We ran harmonic transition-state theory on RPBE//rev-vdW-DF2 on the reaction Ir(acac)3* + O* → Ir(acac)2* + CH3C(O)2CHC(CH3)O* on Ir(211) (acac: acetylacetonate) (remark: the path may rise further; only an estimate, as no saddle converged; further bonds break past the saddle) and found that its log10 of the forward rate constant in site⁻¹ s⁻¹ at 200 °C and unit coverages is -16.6, its log10 of the forward rate constant in site⁻¹ s⁻¹ at 300 °C and unit coverages is -11.6, its log10 of the forward rate constant in site⁻¹ s⁻¹ at 400 °C and unit coverages is -8.0 and its 300 °C reverse rate constant per site at unit coverages, log10(k/s⁻¹) is -21.3.
We ran r²SCAN on an In atom (bonded to 5 O; 3.62 Å from the defect) at an O vacancy holding one H (charge +1; as H on metal; the missing O was bonded to 2 In, 1 Ga and 1 Zn; nearest metals In at 1.8 Å, Zn at 2.2 Å, Ga at 2.2 Å, In at 2.5 Å and Zn at 3.4 Å) in amorphous multicomponent oxide with In, Ga and Zn cations in a mole ratio of 1:3:6 (remark: not checked against measurements; a learned potential made the glass; includes a lasting rearrangement of the glass; without the cell's charged background, about 0.2 eV higher per unit of positive charge; with the core hole its sign may differ) and found that its initial-state contribution to the In 1s binding energy shift from the average over In atoms in the defect-free film is -0.28 eV and its initial-state chemical shift of the In 1s XPS binding energy from the same atom's defect-free value is -0.23 eV.
We ran HISS on a substitutional molybdenum dopant in cubic diamond (C) (M_tot = 1 μ_B at q = +1, M_tot = 2 μ_B at q = 0) (remark: this method missed its lab check) and found that its trap level E_t − E_v (+1/0) is 1.06 eV and its donor ionization energy (+1/0) is 4.96 eV.
We ran PBE0-D3(BJ) on the gas-phase reaction Al(N(CH3)2)2Cp → AlH(N(CH3)2)Cp + CH3NCH2 (remark: not checked against measurements) and found that its 298 K enthalpy of reaction is 153.9 kJ mol⁻¹ and its entropy of reaction at 298 K and 1 bar is 177 J/(mol K).
When scission of surface-bound Ru(PF2)2 into surface-bound Ru(PF2) and PF2 on Ru(0001) is calculated with optB88-vdW//rev-vdW-DF2 (remark: this method puts whole depositions too far uphill), the surface reaction energy ΔE, each adsorbate in its own cell is 0.17 eV.
We ran r²SCAN on an O atom (bonded to 3 In and 1 Zn at 2.01 to 2.23 Å) in amorphous multicomponent oxide with In, Ga and Zn cations in a mole ratio of 4:1:1 (defect-free, melt-quenched sample 3) (remark: such values missed their lab check; a learned potential made the glass) and found that its oxygen-17 quadrupolar coupling C_Q is 3.41 MHz and its η (EFG) is 0.23.
We ran rev-vdW-DF2 on AlB2-type ZrB2 (P6/mmm) and found that its maximum phonon frequency without LO-TO splitting is 781 1/cm, its zero-point vibrational energy is 0.090 eV atom⁻¹ and its molar vibrational entropy at 298 K (per mole of formula units) is 36.2 J/(mol K).
When an isolated neutral Ne–Pt atom pair (most stable electronic state found, E = 0 for the dissociated atoms) is calculated with scalar-relativistic CCSD(T) (remark: not checked against measurements; lacks spin-orbit coupling, which matters here), the two-body interaction energy at 2.6 Å separation is 0.113 eV and the two-body interaction energy at 2.8 Å separation is 0.049 eV.